Calculated properties

PET-OMAD-S (machine-learned potential) run on Ge11 Sn1 [Cm] finished: bulk elastic modulus = 60 GPa
MACE-MPA-0 (machine-learned potential) run on Ge1 Pb1 Si1 [P3m1] finished: bulk elastic modulus = 49 GPa
PBEsol run on Mo1 O6 Tl2 [P-31m] finished: bulk elastic modulus = 163 GPa
PBEsol run on Al1 Ir1 Mo2 [P4/mmm] finished: bulk elastic modulus = 245 GPa
SevenNet-l3i5+D3(BJ) (machine-learned potential) run on O6 Sc1 Sr2 Ta1 [P4/mmm] finished: bulk elastic modulus = 156 GPa
PBE run on SnGeTe2 [P4/mmm] finished: bulk elastic modulus = 43 GPa
PET-OMat-S (machine-learned potential) run on ordered MgS0.5Se0.5 [P3m1] finished: bulk elastic modulus = 49 GPa
PET-OMat-S (machine-learned potential) run on As1 Nb1 P1 Ta1 [Imm2] finished: bulk elastic modulus = 181 GPa